DFT results

formula, case, method, remark, "C···C distance in the TS, breaking bond [angstrom]", "imaginary frequency of the transition state (magnitude, rigid slab) [cm^-1]", "q_ads(TS), net Bader charge [e]", ZPE difference between transition state and initial state [eV]
reaction chain-C6* → CCCCC* + C* on Ru/Si-terminated CsCl-type RuSi(110), chain-C6: a chain of bare carbon atoms, rev-vdW-DF2, the surface itself rearranges; a much lower path may exist, 2.16, 280, -2.95, -0.06
CCCCC* dissociation into CCCC* and C* on the Si-terminated NiSi2(111) surface, -, rev-vdW-DF2, the surface itself rearranges, 2.30, 306, -3.78, -0.05
elementary step CH3C(C)CCH* + * → CH3CC* + CHC* on Ru(0001), -, rev-vdW-DF2, -, 1.92, 362, -1.19, -0.09
dissociation of an adsorbed C6 chain into 2 adsorbed CCC fragments on the Ir(111) surface, chain-C6: a chain of bare carbon atoms, rev-vdW-DF2, -, 2.20, 353, -1.34, -0.12